Computed values

[r2SCAN ΔSCF on r2SCAN+rVV10 geometries] bare non-crystalline InGaZnO4, surface Zn atom (bonded to 3 O, and to O of the adsorbate; 1.7 Å below the adsorbate-free surface's top heavy atom) beside intact adsorbed HCOOH, areal coverage of 0.86 per square nanometer (remark: its lab check passed, but had no case like this; one small patch, and a learned potential made the glass; its calibration, in a metal, may not carry over; at best metastable, as a reacted form is lower): core-level Zn 2p3/2 binding energy (from the vacuum level of the adsorbate-free surface, calibrated to one measured line) = 1027.61 eV